Calculated properties

Compound; Space group; Case; Theory; Calculated VBM–CBM gap [eV]
Rb₂AuInBr₆; Fm-3m, No. 225; on the lattice of Rb2AuInI6; HSE06; 0.25
HfNb₃S₈; P-3m1, No. 164; -; LDA; 0.00
Sr₂MnWO₆; Fm-3m, No. 225; on the lattice of Sr2CuWO6; AM05; 0.00
Pd₇Ga₃; C2/m, No. 12; -; r²SCAN; 0.00